Computed values

[DFT-PBE] SrAl2 (Fd-3m), on the lattice of LaAl2: DOS near EF (about ±0.2 eV) = 0.476 states/eV per atom
[DFT (r2SCAN)] rhombohedral Sb (R-3m), +2% biaxial strain in the (10-10) plane (remark: doubtful): DOS near EF (about ±0.2 eV) = 0.065 states/eV per atom, intraband plasma frequency ωp (isotropic average) = 1.778 eV, bulk resistivity × MFP, directional mean = 127.0 10⁻¹⁶ Ω m²
[DFT-PBEsol] ordered Mg₀.₅Cd₀.₅Ag (Fm3̄m, No. 225): DOS near EF (about ±0.2 eV) = 0.263 states/eV per atom, mean Fermi speed = 13.67 10⁵ m/s, modulus of rigidity (Hill average) = 24.80 GPa, E_VRH = 67.93 GPa, elastic tensor component C11 = 94.08 GPa, elastic tensor component C12 = 83.11 GPa
[rSCAN] Al₃NiRhRu (P4mm, No. 99): DOS near EF (about ±0.2 eV) = 0.248 states/eV per atom
[DFT-PBEsol] AgAl3 (Pm-3m): DOS near EF (about ±0.2 eV) = 0.344 states/eV per atom, mean Fermi speed = 12.89 10⁵ m/s, modulus of rigidity (Hill average) = 23.34 GPa, E_VRH = 64.53 GPa, elastic tensor component C11 = 152.3 GPa, elastic tensor component C12 = 61.02 GPa
[TPSS] rock salt ScS, 2.5 GPa: DOS near EF (about ±0.2 eV) = 0.504 states/eV per atom, mean Fermi speed = 7.566 10⁵ m/s
[DFT-PBEsol] InRh₂Ti (Fm3̄m, No. 225): DOS near EF (about ±0.2 eV) = 0.931 states/eV per atom, mean Fermi speed = 2.468 10⁵ m/s
[DFT (r2SCAN)] L12 Ir₃Hf: DOS near EF (about ±0.2 eV) = 0.640 states/eV per atom, mean Fermi speed = 5.159 10⁵ m/s, intraband plasma frequency ωp (isotropic average) = 6.019 eV, bulk resistivity × MFP, directional mean = 8.501 10⁻¹⁶ Ω m²
[PW91] NiAs-type RhTe: DOS near EF (about ±0.2 eV) = 0.612 states/eV per atom, mean Fermi speed = 5.140 10⁵ m/s
[DFT-PBE] TiH₂ (P4₂/mnm, No. 136): DOS near EF (about ±0.2 eV) = 0.335 states/eV per atom, ΔE vs. fluorite phase = 213.7 meV/atom
[AM05] AlNb₂C MAX phase (P6₃/mmc, No. 194): DOS near EF (about ±0.2 eV) = 0.395 states/eV per atom
[DFT (r2SCAN)] In2NSb (R3m): DOS near EF (about ±0.2 eV) = 0.276 states/eV per atom, intraband plasma frequency ωp (isotropic average) = 3.464 eV, ħω_p,ab = 3.925 eV, c-axis Drude plasma frequency = 2.279 eV, bulk resistivity × MFP, directional mean = 26.95 10⁻¹⁶ Ω m², basal-plane resistivity scaling figure of merit (ρ0λ) = 21.95 10⁻¹⁶ Ω m²